First-principles data

nitrogen substituting for oxygen in amorphous Ga2O3, charge state q = 0, N with Ga neighbors at 1.86 Å, 1.90 Å and 1.94 Å by r2SCAN (remark: a learned potential made the glass) → net Bader charge of that nitrogen atom -1.19 e
single N-for-O substitution in an amorphous InGaZnO4 model obtained by cooling at 270 K ps⁻¹, charge 0, with N bonded to Ga at 1.85 Å, Zn at 2.01 Å, In at 2.17 Å, In at 2.18 Å by r2SCAN (remark: a learned potential made the glass) → net Bader charge of that nitrogen atom -1.26 e